First-principles data

Bi6MoO12 [R-3] | HSE06 | theoretical minimum direct band gap: 2.98 eV
Pt₂BeGa₂Si [P4̄m2, #115] | r2SCAN | net spin moment: 0.00 μ_B/atom